Task: estimate the HISS result for the Si DB (back-bond neighbors: 1 Ge, 1 O, 1 Si) near the SiO₂/strained Si₀.₅Ge₀.₅(001) interface (in-plane lattice constant of Si) (0.7 Å into the Si0.5Ge0.5 from interface 2, total charge +1, reaction: Si-H → bare Si + H in a nearby bond) (remark: one path at one site in one model; the same calculation in HSE06 missed its lab check).
Answer: energy of the transition state relative to the neutral passivated site alone and a hole at the valence edge of Si0.5Ge0.5 2.76 eV